Crystal; Symmetry; Functional; Average distance from the Zr site to the atoms in its nearest-neighbour shell [Å]
Ta2Zr2S6TeSe; Cm, monoclinic; r²SCAN; 2.737